First-principles data

According to r2SCAN with HSE06 band edges, lanthanum at the barium position in Sc2BaSi3O10 in P2_1/m (in the growth environment that most promotes this defect) has a formation energy in the +1 charge state with the Fermi level at the valence band maximum of -3.63 eV, a formation energy in the 0 charge state with the Fermi level at the valence band maximum of 1.89 eV and a formation energy in the -1 charge state with the Fermi level at the valence band maximum of 7.85 eV.
At the r2SCAN with HSE06 band edges level, manganese at the tin position in SnMgAg2S4 in I-4 (in the growth environment that most promotes this defect) (remark: further charges may be stable) shows a formation energy in the +1 charge state with the Fermi level at the valence band maximum of 0.60 eV and a formation energy in the 0 charge state with the Fermi level at the valence band maximum of 1.10 eV.
According to r2SCAN+rVV10 with HSE06 band edges, a tellurium antisite on the germanium site in Ge8Te7Se in R3m (3a site (0, 0, 0.5), most favorable growth conditions for the defect) has a formation energy in the +1 charge state with the Fermi level at the valence band maximum of 1.00 eV, a formation energy in the 0 charge state with the Fermi level at the valence band maximum of 1.38 eV and a formation energy in the -2 charge state with the Fermi level at the valence band maximum of 1.96 eV.
At the r2SCAN with HSE06 band edges level, antimony at the germanium position in Bi2GeO5 in Cmc2_1 (in the growth environment that most promotes this defect) shows a formation energy in the +1 charge state with the Fermi level at the valence band maximum of -0.82 eV, a formation energy in the 0 charge state with the Fermi level at the valence band maximum of 1.71 eV and a formation energy in the -1 charge state with the Fermi level at the valence band maximum of 3.40 eV.
According to r2SCAN with HSE06 band edges, a calcium antisite on the magnesium site in clinopyroxene MgCaGe2O6 (in the growth environment that most promotes this defect) has a formation energy in the 0 charge state with the Fermi level at the valence band maximum of 0.41 eV.
According to r2SCAN with HSE06 band edges, interstitial O in Y3AlO6 in Cmc21 (in the growth that favours it most) has a formation energy in the +2 charge state with the Fermi level at the valence band maximum of 1.08 eV.
At the r2SCAN with HSE06 band edges level, carbon at the oxygen position in monoclinic barium orthotitanate (4e (0.14, 0.68, 0.64), under optimal growth conditions for forming this defect) (remark: further charges may be stable) shows a formation energy in the +4 charge state with the Fermi level at the valence band maximum of -7.92 eV, a formation energy in the +3 charge state with the Fermi level at the valence band maximum of -5.01 eV, a formation energy in the +2 charge state with the Fermi level at the valence band maximum of -2.36 eV and a formation energy in the +1 charge state with the Fermi level at the valence band maximum of 0.44 eV.
At the r2SCAN with HSE06 band edges level, lanthanum at the barium position in BaPdS2O8 in C2/m (in the growth environment that most promotes this defect) (remark: further charges may be stable) shows a formation energy in the +1 charge state with the Fermi level at the valence band maximum of -0.83 eV and a formation energy in the 0 charge state with the Fermi level at the valence band maximum of 1.25 eV.
According to r2SCAN with HSE06 band edges, a zinc antisite on the magnesium site in ZnMg2N2 in I4/mmm (in equilibrium with the host's decomposition products) has a formation energy in the 0 charge state with the Fermi level at the valence band maximum of 0.56 eV.
According to r2SCAN+rVV10 with HSE06 band edges, europium at the cadmium position in CdCON2H4Cl2 in P-1 (in equilibrium with the host's decomposition products) has a formation energy in the +1 charge state with the Fermi level at the valence band maximum of -1.26 eV.
According to r2SCAN with HSE06 band edges, lanthanum at the barium position in Ruddlesden–Popper Zr2Ba3O7 (4e (0, 0, 0.19), under optimal growth conditions for forming this defect) (remark: further charges may be stable) has a formation energy in the +1 charge state with the Fermi level at the valence band maximum of -3.46 eV.
At the r2SCAN with HSE06 band edges level, chlorine at the oxygen position in cubic stannic oxide in Pa-3 (in the growth environment that most promotes this defect) (remark: further charges may be stable) shows a formation energy in the +1 charge state with the Fermi level at the valence band maximum of -0.22 eV.
At the r2SCAN with HSE06 band edges level, the nitrogen self-interstitial in orthorhombic magnesium tin nitride (in equilibrium with the host's decomposition products) (remark: further charges may be stable) shows a formation energy in the +3 charge state with the Fermi level at the valence band maximum of 1.22 eV.
At the r2SCAN with HSE06 band edges level, Ba on La's site in Ba2LaSbO6 in R-3 (in the growth that favours it most) shows a formation energy in the 0 charge state with the Fermi level at the valence band maximum of 1.12 eV and a formation energy in the -1 charge state with the Fermi level at the valence band maximum of 2.21 eV.
At the r2SCAN with HSE06 band edges level, the oxygen self-interstitial in SrGeTeO6 in P312 (in the growth environment that most promotes this defect) shows a formation energy in the +3 charge state with the Fermi level at the valence band maximum of -0.51 eV and a formation energy in the +1 charge state with the Fermi level at the valence band maximum of 0.99 eV.
According to r2SCAN with HSE06 band edges, chromium at the aluminum position in Al2GeO4F2 in Pnma (in the growth environment that most promotes this defect) (remark: further charges may be stable) has a formation energy in the 0 charge state with the Fermi level at the valence band maximum of 0.10 eV.